Computed values

a C dangling bond (backed by three Si) with added H near the interface of SiO2 on the polar faces of 4H-SiC (model 2), 0.9 Å into the 4H-SiC from interface 2, the C face, (000-1), of 4H-SiC against SiO2 by r²SCAN (remark: one site in one model; this method missed its lab check) => length of the C-H bond, charge 0 1.094 angstrom, harmonic C-H stretch frequency at charge 0 3065 cm⁻¹, anharmonic C–H stretch-mode frequency at charge state 0 2949 cm⁻¹, harmonic C-D stretching-mode wavenumber in the 0 charge state 2250 cm⁻¹, anharmonic C-deuterium stretching vibrational frequency in the 0 charge state 2188 cm⁻¹